First-principles data

The (100) surface of Si3CGe2 [I-4m2] (5.4 Å film) was studied in PET-OMat-S (machine-learned potential) (remark: doubtful: the cell's symmetry or starting geometry may have kept it from a lower structure), where its specific surface energy equals 1.0 J/m2. Within DFT (PBEsol), the (110) surface of RuNiAl2 [P4/mmm] (4.2 Å film) is found to have a specific surface energy of 2.3 J/m2. Within PET-OMat-S (machine-learned potential), the (100) surface of LaSH [P4/nmm] (4.1 Å film) is found to have a specific surface energy of 0.7 J/m2. The (10-10) surface of NbMn [R-3m] (3.4 Å film) was studied in DFT (LDA) (remark: doubtful: it includes the strain energy of another functional's geometry), where its specific surface energy equals 2.5 J/m2. Within RPBE, the (111) facet of cubic Co [Fm-3m] (10.0 Å thick film) (remark: doubtful: it includes the strain energy of another functional's geometry) is found to have a specific surface energy of 2.5 J/m2. When Co (Fm-3m) is measured, the mean surface energy is 1.95 J/m² (solid at melting point). Within DFT (PBEsol), the (100) surface of VO2(B) [C2/m] (17.2 Å film) (remark: doubtful: it includes the strain energy of another functional's geometry) is found to have a specific surface energy of 0.9 J/m2. The (110) facet of C49 ZrSi2 (10.7 Å thick film) was studied in DFT (r2SCAN) (remark: doubtful: it includes the strain energy of another functional's geometry), where its specific surface energy equals 1.9 J/m2. Within MACE-MPA-0 (machine-learned potential), the (100) facet of orthorhombic AlYSi [Cmcm] (4.0 Å thick film) is found to have a specific surface energy of 1.2 J/m2.